| compound | space group | case | functional | remark | result | experimental value |
|---|---|---|---|---|---|---|
| LuRu2Si2 | I4/mmm, #139 | fixed LaRu2Si2 cell | DFT (LDA) | - | density of states within about 0.2 eV of the Fermi level 0.524 states/eV per atom | - |
| antifluorite sodium selenide | - | +2% biaxial (110) strain at constant perpendicular cell length | DFT (LDA) | - | energy relative to the unstrained cell 4.114 meV/atom; mean in-plane stress, positive in tension 1.253 GPa | - |
| MgCdHgS3 | P3m1, #156 | - | PET-OMAD-S (machine-learned potential) | - | lowest optical phonon at the zone centre (negative if imaginary) 27.97 cm⁻¹ | - |
| D022 TlPd3 | - | - | DFT-PBEsol | - | bulk modulus 166 GPa | - |
| Hf2RuC | P63/mmc | on the lattice of Ti2RuC | DFT-PBEsol | - | density of states within about 0.2 eV of the Fermi level 0.495 states/eV per atom | - |
| NaCl-type barium telluride | - | +0.75% uniaxial strain parallel to [110] | DFT (LDA) | doubtful | mean electron effective mass 0.29 m_e | - |
| YHg | Pm-3m, #221 | - | DFT-r2SCAN | - | calculated band gap 0.00 eV | - |
| Au | Fm-3m | +2% biaxial strain in the (001) plane | DFT-PBEsol | - | phonon-limited resistivity at 300 K 2.4 μΩ cm | unstrained Au (Fm-3m): resistivity 2.35 μΩ cm (DC) |